Within PBE+D3(BJ), trigonal HfSeTe (space group P3m1) is found to have a DOS near EF (about ±0.2 eV) of 0.235 states/eV per atom.

Within PBE, a sheet of HfSnSe2Te2 (-0.5% biaxial strain in its plane) is found to have a DOS near EF (about ±0.2 eV) of 0.246 states/eV per atom, an E_strain of 0.457 meV per atom and a mean in-plane stress (σxx + σyy)/2 (negative in compression) of -0.327 N/m.

orthorhombic Ti3Ni3Ga2B (space group Amm2) (biaxial ε∥ = +1%, (001) plane) was studied in PBEsol, where its DOS near EF (about ±0.2 eV) equals 0.772 states/eV per atom, its E_strain equals 1.506 meV per atom and its ⟨σ∥⟩ (tension positive) equals 1.931 GPa.

Ti4C3 (space group R-3m) was studied in r2SCAN, where its DOS near EF (about ±0.2 eV) equals 0.719 states/eV per atom.

Within LAK, mitrofanovite Pt3Te4 (biaxial ε∥ = +1.6%, (0001) plane) is found to have a DOS near EF (about ±0.2 eV) of 0.313 states/eV per atom.

Within r2SCAN, rhombohedral TiTaCN (space group R3m) is found to have a DOS near EF (about ±0.2 eV) of 0.326 states/eV per atom and a mean Fermi velocity ⟨vF⟩ of 6.724 10⁵ m/s.

hexagonal Pd2CuSn (space group P-6m2) was studied in LAK, where its DOS near EF (about ±0.2 eV) equals 0.370 states/eV per atom and its mean Fermi velocity ⟨vF⟩ equals 6.854 10⁵ m/s.

Within r2SCAN+rVV10, tetragonal ordered FeSe0.5Te0.5 (space group P4mm) (biaxial ε∥ = -3.6%, (001) plane) is found to have a DOS near EF (about ±0.2 eV) of 0.534 states/eV per atom, a mean Fermi velocity ⟨vF⟩ of 3.491 10⁵ m/s, a spin polarisation near the Fermi level of 56.29 % and a largest atomic spin magnetic moment of 2.436 μ_B.

orthorhombic ZrSi2CGe2 (space group Imm2) was studied in PBEsol, where its DOS near EF (about ±0.2 eV) equals 0.116 states/eV per atom.

Within LDA, TaWCrN3 (space group P3m1) is found to have a DOS near EF (about ±0.2 eV) of 0.613 states/eV per atom.

C54 titanium disilicide (at 1.5 GPa) was studied in r2SCAN, where its DOS near EF (about ±0.2 eV) equals 0.339 states/eV per atom and its melting point equals 1854 K. In experiments on TiSi2 (C54 orthorhombic, Fddd) at ambient pressure, the melting point is 1813 K.

tetragonal ZrNiSi2 (space group P4/mmm) was studied in PBE, where its DOS near EF (about ±0.2 eV) equals 0.472 states/eV per atom and its mean Fermi velocity ⟨vF⟩ equals 4.769 10⁵ m/s.

rhombohedral InGaSbAs (space group R3m) was studied in SCAN, where its DOS near EF (about ±0.2 eV) equals 0.107 states/eV per atom.

orthorhombic Ca4Bi2PN (space group Amm2) (lattice parameters set to Sr4Bi2PN values) was studied in PBE, where its DOS near EF (about ±0.2 eV) equals 0.197 states/eV per atom.

Within PBE+D3(BJ), LiDyPCl (space group R3m) is found to have a DOS near EF (about ±0.2 eV) of 1.214 states/eV per atom, a mean Fermi velocity ⟨vF⟩ of 0.614 10⁵ m/s, a spin polarisation near the Fermi level of -98.87 % and a largest atomic spin magnetic moment of 4.713 μ_B.

orthorhombic SrPtZn (space group Ima2) (+1.6% (001) biaxial strain, out-of-plane dimension fixed) was studied in PBE, where its DOS near EF (about ±0.2 eV) equals 0.424 states/eV per atom, its E_strain equals 4.161 meV per atom and its ⟨σ∥⟩ (tension positive) equals 2.113 GPa.